Computed values

Q: What does DFT-LDA give for anatase-type TiO2 with Hf occupying 1 of the Ti sites in 8 formula units ((101) epilayer, biaxial strain -2%, SG Cm) (remark: not checked against measurements)?
A: The strain energy relative to the unstrained cell is 22.8 meV per formula unit and the average in-plane stress (tensile positive) is -5.2 GPa.

Task: estimate the r2SCAN+rVV10 result for TiO2 in the α-PbO2 structure with 1 Ti replaced by Ba and 1 oxygen vacancy in a cell of 8 formula units (relaxed to zero stress, lowest-energy configuration sampled, SG P1) (remark: not checked against measurements; the α-PbO2-type cell is probably only metastable; the α-PbO2-type cell is partly reconstructed; the α-PbO2-type cell's phonons weren't tested).
Answer: min. lattice const. 4.602 Å, second-largest lattice parameter 5.066 Å, largest lattice constant 5.506 Å, volume per f.u. 32.08 Å3 and maximum displacement d_max from ideal sites 0.84 Å

Task: estimate the r2SCAN+rVV10 result for polar orthorhombic ZrO2 whose cation sites are 6.25% Gd and 3.12% Ce, with 1.56% of the O sites vacant to compensate (zero external stress, random alloy modelled by one Zr29Gd2CeO63 SQS) (remark: not checked against measurements).
Answer: mean optical dielectric constant 5.05

Q: What does ωB97M-V without VV10//ωB97X-D3(BJ) give for gaseous SnH3(SiH3) (name: trihydrido(silyl)tin) (remark: not checked against measurements)?
A: The mean static electronic polarisability is 11.2 Å3.

Q: What does harmonic transition-state theory on optB88-vdW//rev-vdW-DF2 give for the conversion of Ta(CH3)2NCl2* + H* to Ta(CH3)NCl2* + CH4* on the N termination of ε-TaN(10-11) (remark: the same calculation in rev-vdW-DF2 missed its lab check on barriers; a lower path, on which other bonds change too, may exist; a much lower path may exist)?
A: The log10 of the forward reaction rate per site in s⁻¹ at unit coverages and 200 °C is -7.0, the log10 of the forward reaction rate per site in s⁻¹ at unit coverages and 300 °C is -3.5, the log10 of the forward reaction rate per site in s⁻¹ at unit coverages and 400 °C is -1.0 and the log₁₀(k_−1/s⁻¹), reverse step, per site with θ = 1 for each reacting adsorbate, T = 300 °C is -6.3.

Q: What does HSE06 on r2SCAN geometries give for an O atom (bonded to 3 In; 2.06 Å from the defect) at interstitial H (charge +1; as a hydroxyl; nearest metals Zn at 2.4 Å, In at 2.5 Å, Zn at 2.5 Å, In at 2.6 Å and In at 2.6 Å) in amorphous In-Ga-Zn oxide (In:Ga:Zn = 4:2:3) (remark: such values missed their lab check; a learned potential made the glass)?
A: The ¹⁷O QCC (C_Q) is 5.70 MHz.

Task: estimate the rev-vdW-DF2 result for 5L WS2 (AbA BcB AbA CaC AbA) (site order: bottom to top, uppercase = anion) (remark: not checked against measurements).
Answer: V_2 − V_1 (mean electrostatic potential at each layer's atoms, layers numbered from the bottom) -51.4 mV, V_3 − V_2 (mean electrostatic potential at each layer's atoms, layers numbered from the bottom) 60.3 mV, V_4 − V_3 (mean electrostatic potential at each layer's atoms, layers numbered from the bottom) 60.7 mV and V_5 − V_4 (mean electrostatic potential at each layer's atoms, layers numbered from the bottom) -68.5 mV

Q: What does r2SCAN+rVV10 give for titanium cluster (n = 6) on a bare TiC(100) substrate (unreacted with the surface) (remark: this method missed its lab check; a larger cell may hold a lower, longer shape; rests on an intact structure that is metastable against reacting with the surface)?
A: The energy of the heaped or upright form less the flat-lying form is 0.35 eV.

Task: estimate the r2SCAN-D4//ωB97X-D3(BJ) result for the gas-phase dissociative ionization e⁻ + PFBr2 → PBr2⁺ + F + 2 e⁻ (remark: not checked against measurements).
Answer: E_th (thermochemical, 0 K) 13.27 eV

Q: What does r2SCAN-D4//ωB97X-D3(BJ) give for the reaction (CF3)2CO(g) + e⁻ → CF3C(O)CF2⁺(g) + F(g) + 2e⁻ (parent molecule: hexafluoroacetone)?
A: The E_th (thermochemical, 0 K) is 14.19 eV.

Task: estimate the r2SCAN+rVV10 result for the reaction Ge2H6 → Ge2H5* + H* (with the H going to the surface's O, opening one of the surface's Si-O bonds) on a-SiO2 in the dried state (surface concentration of free OH: 1.4/nm²) with Si sites that are strained and exposed (cell footprint 1.45 nm²) (remark: this method missed its lab check on barriers; one patch of a glass that a learned potential made; the slab has a lower form).
Answer: energy barrier with respect to the adsorbed state 1.32 eV and apparent activation energy relative to the separated reactants 0.80 eV

Q: What does r2SCAN+rVV10 give for the etch step *Al + *OH + HBr(g) → *Al-Br + H2O(g) (HBr turning OH into H2O) on (0001)-oriented AlN whose top aluminum layer is 75% OH-capped and 25% H2O-capped (computational cell spanning 1.00 nm² in the surface plane) (remark: one edge is a state of the slab's back; other bonds change too; the polar slab has an unscreened field; the surface is metastable, as it has a lower form)?
A: The slab HOMO energy vs. vacuum after reaction, with any gas-phase product removed is -6.88 eV and the slab LUMO energy vs. vacuum after reaction, with any gas-phase product removed is -3.66 eV.